First-principles data

* amorphous SiO2 surface with 4.1 OH groups per nm², band of the bend of OH bonded to Si (mixed with the motion of the slab's own bonds; the lower in wavenumber of 2 such; one mode per cell) at the reacting site before the step O-H* + SiPh(OMe)3 → O-SiPh(OMe)2* + MeOH, cell area 1.5 nm²: rev-vdW-DF2 (remark: such values missed their lab check in r2SCAN+rVV10; one small patch, and a learned potential made the glass; less sure, as it couples to atoms that were held) band position (harmonic approximation) 817 cm⁻¹